DFT-r2SCAN predicts that YCu2Sn [P63/mmc] has a volume-normalised absorption cross-section of a small spherical particle in water over 400–700 nm of 11 μm²/μm³ and a volume-normalised absorption cross-section of a small spherical particle in water over 700–1350 nm of 8.4 μm²/μm³.